Simulation summary

We ran EAM (force field) on AgMg (space group R-3m, #166) (remark: doubtful: it relaxed to a cell whose proportions differ from the given one's by over 8%) and found that its bulk modulus B is 64 GPa. Measurements on AgMg (beta', Pm-3m) find a bulk modulus of 64.8 GPa (single crystal, 350 K, from single-crystal elastic constants).